Computed values

Ag₂HgGeSe₂Te₂ [Fmm2], under uniaxial strain of -3% in the [100] direction
functional: DFT-PBEsol
calculated band gap: 0.00 eV

ZrGaSi₂ [I4/mmm]
functional: DFT-PBEsol
lowest optical phonon at the zone centre (negative if imaginary): 89.76 cm⁻¹

niobium diarsenide [C2/m]
functional: DFT (r2SCAN)
shortest distance from As to its first shell of neighbours: 2.445 Å
longest distance from As to its first shell of neighbours: 3.065 Å

gamma′-trinickel aluminide [Pm3̄m], (001) in-plane biaxial strain of +1.6%, no out-of-plane cell relaxation
functional: r2SCAN+rVV10
net magnetic moment: 0.23 μB per atom
expt.: unstrained Ni3Al (L12, Pm-3m): saturation moment per atom 0.0575 μB

InGa5P6 [R3]
functional: GFN1-xTB (tight binding)
lowest optical phonon at the zone centre (negative if imaginary): 65.53 cm⁻¹

GaAl4P2As3 [I-4m2], -0.75% uniaxial strain along [110]
functional: DFT-PBEsol
volume: 21.7 Å³ per atom

ScZrNi2 [P4/mmm]
functional: MACE-MPA-0 (machine-learned potential)
remark: without LO-TO splitting
highest zone-center phonon frequency: 204 cm⁻¹

Ba₃Lu₄O₉ [R32], under +5.4% shear between [112̄0] and [11̄00]
functional: DFT-PBEsol
energy relative to the unstrained cell: 8.497 meV/atom
shear stress: 3.176 GPa